Simulation summary

compound & space group & case & theory & result \\
\hline
orthorhombic Ti$_{2}$NiSi$_{2}$ & Immm, No. 71 & - & r2SCAN, harmonic & r2SCAN-calculated lowest optical vibrational frequency at Γ (minus sign for imaginary modes) 155 1/cm; r2SCAN maximum zone-center phonon frequency without the nonanalytic correction 487 1/cm; r2SCAN frequency of the softest cell-doubling mode (imaginary shown as negative) 109 1/cm; r2SCAN most negative phonon frequency (0 if no imaginary modes) 0 1/cm; highest r2SCAN phonon frequency 492 1/cm; average phonon frequency (r2SCAN) 272 1/cm \\
hexagonal Na$_{3}$BaGe$_{3}$ & P6$_{3}$/m, No. 176 & - & r2SCAN, harmonic & r2SCAN-calculated lowest optical vibrational frequency at Γ (minus sign for imaginary modes) 47 1/cm; r2SCAN maximum zone-center phonon frequency without the nonanalytic correction 227 1/cm; r2SCAN frequency of the softest cell-doubling mode (imaginary shown as negative) 18 1/cm; r2SCAN most negative phonon frequency (0 if no imaginary modes) 0 1/cm; highest r2SCAN phonon frequency 227 1/cm; average phonon frequency (r2SCAN) 124 1/cm \\
orthorhombic CaGaP & Pnma, No. 62 & - & r2SCAN, harmonic & r2SCAN-calculated lowest optical vibrational frequency at Γ (minus sign for imaginary modes) -35 1/cm; r2SCAN maximum zone-center phonon frequency without the nonanalytic correction 341 1/cm; r2SCAN frequency of the softest cell-doubling mode (imaginary shown as negative) 45 1/cm; r2SCAN most negative phonon frequency (0 if no imaginary modes) -35 1/cm; highest r2SCAN phonon frequency 347 1/cm \\
hexagonal Zr$_{6}$PtBi$_{2}$ & P-62m, No. 189 & - & r2SCAN, harmonic & r2SCAN-calculated lowest optical vibrational frequency at Γ (minus sign for imaginary modes) 81 1/cm; r2SCAN maximum zone-center phonon frequency without the nonanalytic correction 214 1/cm; r2SCAN frequency of the softest cell-doubling mode (imaginary shown as negative) 52 1/cm; r2SCAN most negative phonon frequency (0 if no imaginary modes) 0 1/cm; highest r2SCAN phonon frequency 218 1/cm; average phonon frequency (r2SCAN) 135 1/cm \\
tetragonal ScPd$_{2}$In$_{4}$ & P4/mmm, No. 123 & element: Pd, at: M & r2SCAN, harmonic & r2SCAN-calculated lowest optical vibrational frequency at Γ (minus sign for imaginary modes) 60 1/cm; r2SCAN maximum zone-center phonon frequency without the nonanalytic correction 234 1/cm; r2SCAN frequency of the softest cell-doubling mode (imaginary shown as negative) 20 1/cm; r2SCAN most negative phonon frequency (0 if no imaginary modes) 0 1/cm; highest r2SCAN phonon frequency 262 1/cm; average phonon frequency (r2SCAN) 122 1/cm \\
Ho3Fe4Ge4 & Immm & - & r2SCAN, harmonic & r2SCAN-calculated lowest optical vibrational frequency at Γ (minus sign for imaginary modes) 20 1/cm; r2SCAN maximum zone-center phonon frequency without the nonanalytic correction 276 1/cm; r2SCAN frequency of the softest cell-doubling mode (imaginary shown as negative) -40 1/cm; r2SCAN most negative phonon frequency (0 if no imaginary modes) -40 1/cm; highest r2SCAN phonon frequency 292 1/cm \\
tetragonal ThPtAl$_{6}$ & P4/mmm, No. 123 & element: Al & r2SCAN, harmonic & r2SCAN-calculated lowest optical vibrational frequency at Γ (minus sign for imaginary modes) 55 1/cm; r2SCAN maximum zone-center phonon frequency without the nonanalytic correction 458 1/cm; r2SCAN frequency of the softest cell-doubling mode (imaginary shown as negative) 12 1/cm; r2SCAN most negative phonon frequency (0 if no imaginary modes) 0 1/cm; highest r2SCAN phonon frequency 458 1/cm; average phonon frequency (r2SCAN) 226 1/cm \\
SnS & Cmcm & - & r2SCAN+rVV10, harmonic & r2SCAN-calculated lowest optical vibrational frequency at Γ (minus sign for imaginary modes) 33 1/cm; r2SCAN maximum zone-center phonon frequency without the nonanalytic correction 348 1/cm; r2SCAN frequency of the softest cell-doubling mode (imaginary shown as negative) -8 1/cm; r2SCAN most negative phonon frequency (0 if no imaginary modes) -8 1/cm; highest r2SCAN phonon frequency 353 1/cm \\
hexagonal Tl$_{3}$MnO$_{4}$ & P6$_{3}$, No. 173 & element: Tl & harmonic phonons (r2SCAN+rVV10, with PBEsol+U's Born charges) & r2SCAN-calculated lowest optical vibrational frequency at Γ (minus sign for imaginary modes) 37 1/cm; r2SCAN maximum zone-center phonon frequency without the nonanalytic correction 798 1/cm; r2SCAN frequency of the softest cell-doubling mode (imaginary shown as negative) 17 1/cm; r2SCAN most negative phonon frequency (0 if no imaginary modes) 0 1/cm; highest r2SCAN phonon frequency 808 1/cm; average phonon frequency (r2SCAN) 250 1/cm \\
tetragonal CaAl$_{2}$SiN$_{4}$ & I-42m, No. 121 & - & r2SCAN, harmonic & r2SCAN-calculated lowest optical vibrational frequency at Γ (minus sign for imaginary modes) 240 1/cm; r2SCAN maximum zone-center phonon frequency without the nonanalytic correction 834 1/cm; r2SCAN frequency of the softest cell-doubling mode (imaginary shown as negative) 118 1/cm; r2SCAN most negative phonon frequency (0 if no imaginary modes) 0 1/cm; highest r2SCAN phonon frequency 945 1/cm; average phonon frequency (r2SCAN) 493 1/cm \\
tetragonal lanthanum silver oxysulfide (LaAgOS) & P4/nmm, No. 129 & element: Ag & r2SCAN, harmonic & r2SCAN-calculated lowest optical vibrational frequency at Γ (minus sign for imaginary modes) 35 1/cm; r2SCAN maximum zone-center phonon frequency without the nonanalytic correction 461 1/cm; r2SCAN frequency of the softest cell-doubling mode (imaginary shown as negative) 12 1/cm; r2SCAN most negative phonon frequency (0 if no imaginary modes) 0 1/cm; highest r2SCAN phonon frequency 539 1/cm; average phonon frequency (r2SCAN) 193 1/cm \\
monoclinic Ti$_{5}$O & C2/c, No. 15 & - & r2SCAN, harmonic & r2SCAN-calculated lowest optical vibrational frequency at Γ (minus sign for imaginary modes) 113 1/cm; r2SCAN maximum zone-center phonon frequency without the nonanalytic correction 544 1/cm; r2SCAN frequency of the softest cell-doubling mode (imaginary shown as negative) 78 1/cm; r2SCAN most negative phonon frequency (0 if no imaginary modes) 0 1/cm; highest r2SCAN phonon frequency 544 1/cm; average phonon frequency (r2SCAN) 264 1/cm \\